DFT results

ErMg3 in #225 was studied in DFT (PBE), where its density equals 4.11 g/cm³, its energy above competing phases equals -5 meV/atom and its states at Fermi level equals 0.53 per eV per atom. Na4TiO4 in P-1 was studied in r2SCAN meta-GGA, where its density equals 2.70 g/cm³, its energy above competing phases equals -63 meV/atom and its cohesive energy equals 4.57 eV/atom. Li3Mg2ZnN3 in Imm2 was studied in r2SCAN meta-GGA, where its density equals 3.27 g/cm³, its energy above competing phases equals -1 meV/atom and its cohesive energy equals 3.32 eV/atom. ZnAl3ZrN5 in #156 was studied in r2SCAN meta-GGA, where its energy of formation equals -1.3 eV per atom. BaSrS4 in #125 was studied in r2SCAN meta-GGA, where its density equals 3.79 g/cm³, its energy above competing phases equals 50 meV/atom and its cohesive energy equals 4.23 eV/atom. Within r2SCAN meta-GGA, LiMnAs in #129 is found to have a spin polarisation of a current along its best direction of 0.0 %, a largest altermagnetic splitting of 0.00 eV and a mean altermagnetic splitting of 0.000 eV. Within r2SCAN meta-GGA, TiMnSb in #129 is found to have a calculated band gap of 0.0 eV. orthorhombic PdSn was studied in DFT (PBEsol), where its energy of formation equals -0.6 eV per atom. Within HSEsol, RbHgAs in #194 is found to have a density of 6.35 g/cm³ and an energy above competing phases of -58 meV/atom. Within DFT (PBEsol), Ti2MnRh5B2 in #127 is found to have a largest atomic moment of 3.51 μB, a magnetisation of 0.00 T, a size of the spin polarisation at Fermi level of 0.0 % and a lead of parallel spins over the best other order of -17 meV per magnetic atom. Within r2SCAN meta-GGA, Sr2LaOsO6 in P-1 is found to have an energy of formation of -2.7 eV per atom. Within r2SCAN meta-GGA, Zr2Co2In in #127 is found to have a volume of 17 Å³ per atom. Within r²SCAN+rVV10, tantalum dioxychloride (TaO2Cl) in #123 is found to have a volume of 20 Å³ per atom. Within DFT (PBE), ScAl in #63 is found to have a net moment of 0.1 μB per atom. Within r²SCAN+rVV10, CsPSe4 in #12 is found to have a calculated band gap of 1.8 eV. Within r2SCAN meta-GGA, NbPt2 in #139 is found to have a net moment of 0.0 μB per atom. Within r2SCAN meta-GGA, Sc3Ru2C3 in Cmcm is found to have a net moment of 0.0 μB per atom. Within r2SCAN meta-GGA, Lu4O5S in #15 is found to have an electronic permittivity by r2SCAN of 4.57. NH4Br3 in #62 was studied in r²SCAN+D4, where its density equals 3.15 g/cm³ and its energy above competing phases equals -21 meV/atom. Measurements on VO2 (P21/c) find a density of 4.65 g/cm³ (specific gravity). Within r²SCAN+U, vanadium dioxide (VO2) in #178 is found to have a density of 1.89 g/cm³, an energy above competing phases of 123 meV/atom and a states at Fermi level of 0.14 per eV per atom. Within r²SCAN+U+V, Ga2CrS2Cl2 in Cm (element: Cr) is found to have a mean U by linear response in r2SCAN of 5.30 eV and a mean V to the ligands by linear response in r2SCAN of 0.25 eV. BiMnSe2I in C2/m was studied in r2SCAN meta-GGA, where its energy of formation equals -0.7 eV per atom. Within r2SCAN meta-GGA, CoWN2 in R3m is found to have a calculated band gap of 0.5 eV. Within r²SCAN+rVV10, MgSiSe3 in P42/mnm is found to have a calculated band gap of 2.5 eV.